[r2SCAN meta-GGA] Sr2AuSi (space group P21/m): G = 21.2 GPa, elastic modulus (E) = 54.4 GPa, Poisson's ratio (μ) = 0.28, D_calc = 5.70 g/cm3, inverse volume compressibility = 41.6 GPa, Ranganathan–Ostoja-Starzewski anisotropy index = 0.71
[r2SCAN+U] monazite-type cerous arsenate: G = 48.1 GPa, elastic modulus (E) = 126 GPa, Poisson's ratio (μ) = 0.31, D_calc = 5.66 g/cm3, inverse volume compressibility = 107 GPa, Ranganathan–Ostoja-Starzewski anisotropy index = 0.42
[r2SCAN+U] Ce3NbO6Cl3 (space group P63/m): G = 52.2 GPa, elastic modulus (E) = 134 GPa, Poisson's ratio (μ) = 0.28, D_calc = 5.90 g/cm3, inverse volume compressibility = 99.9 GPa, Ranganathan–Ostoja-Starzewski anisotropy index = 0.32
[r2SCAN meta-GGA] La6RhIr (space group P-31c): G = 14.2 GPa, elastic modulus (E) = 37.6 GPa, Poisson's ratio (μ) = 0.33, D_calc = 6.61 g/cm3, inverse volume compressibility = 36.1 GPa, Ranganathan–Ostoja-Starzewski anisotropy index = 0.11
[r2SCAN+rVV10] lead bromide chloride (space group Pnma): G = 15.8 GPa, elastic modulus (E) = 41.3 GPa, Poisson's ratio (μ) = 0.31, D_calc = 6.58 g/cm3, inverse volume compressibility = 35.6 GPa, Ranganathan–Ostoja-Starzewski anisotropy index = 0.55
[r2SCAN meta-GGA] ZnGa6Sn (space group P-1): G = 21.5 GPa, elastic modulus (E) = 57.5 GPa, Poisson's ratio (μ) = 0.34, D_calc = 6.50 g/cm3, inverse volume compressibility = 58.0 GPa, Ranganathan–Ostoja-Starzewski anisotropy index = 1.9
[r2SCAN meta-GGA] Ba3Ge5 (space group Cmcm): G = 25.2 GPa, elastic modulus (E) = 62.2 GPa, Poisson's ratio (μ) = 0.23, D_calc = 5.51 g/cm3, inverse volume compressibility = 38.8 GPa, Ranganathan–Ostoja-Starzewski anisotropy index = 0.10
[r2SCAN meta-GGA] La2RhCuAs2O2 (space group P-4m2): G = 39.9 GPa, elastic modulus (E) = 105 GPa, Poisson's ratio (μ) = 0.31, D_calc = 7.13 g/cm3, inverse volume compressibility = 89.5 GPa, Ranganathan–Ostoja-Starzewski anisotropy index = 0.37
[r2SCAN meta-GGA] BaVO2(PO4) (space group P21/c): G = 33.6 GPa, elastic modulus (E) = 87.4 GPa, Poisson's ratio (μ) = 0.30, D_calc = 4.21 g/cm3, inverse volume compressibility = 68.5 GPa, Ranganathan–Ostoja-Starzewski anisotropy index = 0.84
[r2SCAN+rVV10] SrCa4Te5 (space group I4/mmm): G = 26.3 GPa, elastic modulus (E) = 64.8 GPa, Poisson's ratio (μ) = 0.23, D_calc = 4.45 g/cm3, inverse volume compressibility = 40.3 GPa, Ranganathan–Ostoja-Starzewski anisotropy index = 0.67
[r2SCAN meta-GGA] Y2CoNi3Ge4 (space group P-4m2): G = 62.9 GPa, elastic modulus (E) = 163 GPa, Poisson's ratio (μ) = 0.29, D_calc = 7.41 g/cm3, inverse volume compressibility = 130 GPa, Ranganathan–Ostoja-Starzewski anisotropy index = 0.29
[r2SCAN meta-GGA] Rb2ZnO2 (space group P21/c): G = 12.0 GPa, elastic modulus (E) = 32.0 GPa, Poisson's ratio (μ) = 0.33, D_calc = 4.24 g/cm3, inverse volume compressibility = 30.9 GPa, Ranganathan–Ostoja-Starzewski anisotropy index = 0.33